Calculated properties

* SnTe5, slab cut parallel to the (100) plane, with a thickness of about 11 Å: HSEsol+SOC calculated band gap Eg 0.00 eV
* ZrCd(0 0 1) surface (P4/nmm), 8.9 Å thick layer: r2SCAN meta-GGA calculated band gap Eg 0.00 eV
* SrCa3Ge2S8 (C2): r2SCAN0 calculated band gap Eg 4.17 eV
* ScCoH3(1 0 0) surface (Cmcm), 5.2 Å thick layer: HSE06 hybrid DFT calculated band gap Eg 0.00 eV